Computed values

With DFT (r2SCAN), we obtain for BaMgAu2Sn (space group I-4m2, tetragonal) a bare intraband plasma frequency ħω_p of 4.10 eV, a smallest eigenvalue of the unscreened plasma frequency tensor of 3.81 eV, a lowest-energy plasmon of 9.57 eV, a −ε_1/ε_2 at 633 nm of 0.38, a solar absorptance of an opaque sample of 41 % and a visible light transmittance of a 10 nm film of 27 %.

With DFT (r2SCAN), we obtain for Hf2ZrAgN (space group P4/mmm) a bare intraband plasma frequency ħω_p of 4.06 eV, a smallest eigenvalue of the unscreened plasma frequency tensor of 3.96 eV, a lowest-energy plasmon of 15.54 eV, a solar absorptance of an opaque sample of 49 %, a visible light transmittance of a 10 nm film of 24 % and a hyperbolic bandwidth of 0.00 eV.